DFT results

Formula & Case & Theory & Remark & Bader charge of C (ground state) [e] & Bader charge of C (with the core hole, counting its charge) [e] & Adsorbate's gain of Bader electrons with the core hole (which overstates the charge transfer) \\
\hline
amorphous SiO2 with 4.1 OH per nm² & C atom (in C3H8ClOSi; bonded to 3 H and C) of the adsorbed product of the step O-Si(nPr)Cl2* + H2O → O-Si(nPr)Cl(OH)* + HCl (earlier: Si(nPr)Cl3 binds at O-H and loses Cl as HCl), coverage 0.69 per nm² & r2SCAN on r2SCAN+rVV10 geometries & one small patch, and a learned potential made the glass; the surface is metastable, as it has a lower form; the product may have lower forms & -0.01 & -1.07 & 0.04 \\